MoRu in Pm-3m
functional: r²SCAN
remark: doubtful
ΔH_mix from the Im-3m end members Mo and Ru: 0.065 meV/atom